FeCoIr4 (Cmc2_1) by r2SCAN -> NN Ir–Ir separation 2.62 Å, NN Co–Ir separation 2.63 Å, NN Fe–Ir separation 2.63 Å
NaPuAs2O7 (P1) by r2SCAN+U -> NN As–O separation 1.67 Å, NN Pu–O separation 1.81 Å, NN Na–O separation 2.29 Å
CsMn3O6 (C2) by r2SCAN+U -> NN Mn–O separation 1.88 Å, NN Cs–O separation 3.08 Å
Rb2NbBr4Cl2 (I4/mmm) by r2SCAN+rVV10 -> NN Nb–Cl separation 2.37 Å, NN Nb–Br separation 2.61 Å, NN Rb–Br separation 3.60 Å